Calculated properties

formula; space group; functional; remark; highest-frequency Γ mode without LO–TO splitting [cm^-1]
PbAl2S4; Cccm, No. 66; r2SCAN meta-GGA; without LO-TO splitting; 513
MgSiF6 (magnesium hexafluorosilicate); R-3, No. 148; r2SCAN meta-GGA; without LO-TO splitting; 729
RbHgGeF7; Cmcm, No. 63; r2SCAN meta-GGA; without LO-TO splitting; 678
Tl2TiS3; P21/m, No. 11; r2SCAN meta-GGA; without LO-TO splitting; 336
Mo2Se3S; P3m1, No. 156; r2SCAN+rVV10; without LO-TO splitting; 437
K3V5O14 (potassium pentavanadate); P31m, No. 157; r2SCAN meta-GGA; without LO-TO splitting; 1012
chalcopyrite lithium aluminum telluride; -; r2SCAN+rVV10; without LO-TO splitting; 343
Pb2Ru(CN)6; P-3, No. 147; r2SCAN+rVV10; without LO-TO splitting; 2179
Ba(OH)F; Imm2, No. 44; r2SCAN+rVV10; without LO-TO splitting; 3588
Sr4N2IF; R-3m, No. 166; r2SCAN meta-GGA; without LO-TO splitting; 445
Th(SO4)2; P4/nnc, No. 126; r2SCAN meta-GGA; without LO-TO splitting; 1266
SbAsO3; P21/c, No. 14; r2SCAN+rVV10; without LO-TO splitting; 878
Na2GaAlSi2O8; P-4, No. 81; r2SCAN meta-GGA; without LO-TO splitting; 1051
RbBF4 (rubidium tetrafluoroborate); F-43m, No. 216; r2SCAN meta-GGA; without LO-TO splitting; 1060
Ba3In2WO9; P-3m1; r2SCAN meta-GGA; without LO-TO splitting; 824
Li2W4O13; C2, No. 5; r2SCAN meta-GGA; without LO-TO splitting; 1031
La4Ti3O12; R-3; r2SCAN meta-GGA; without LO-TO splitting; 756
shandite-type Co3InSnS2; -; r2SCAN+rVV10; without LO-TO splitting; 430
Sr2PdTiO6; C2/m; GGA-PBEsol; without LO-TO splitting; 770
Na3Li4Mg3Cl13; P63, No. 173; r2SCAN meta-GGA; without LO-TO splitting; 432
Ba(N3)2 (barium azide); R-3m, No. 166; HSE06 hybrid DFT; without LO-TO splitting; 2239
zircon-type tantalum borate; -; r2SCAN+rVV10; without LO-TO splitting; 1011
ErSc3O6; Pcca, No. 54; GGA-PBEsol; without LO-TO splitting; 670
LiAlF4; Cmc21; r2SCAN meta-GGA; without LO-TO splitting; 708